Computed values

We ran DFT-HSE06 on LaPt3Al2 (space group P6/mmm, No. 191) (+4.5% [0001]/[11-20] shear strain) and found that its N(E) within ~0.2 eV of EF is 0.298 states/eV per atom, its ΔE vs. the undeformed cell is 8.642 meV per atom and its shear stress is 3.378 GPa.
We ran DFT (LDA) on SnGeSi2O8 (space group Cmm2, No. 35) and found that its atomic volume is 9.2 Å³ per atom.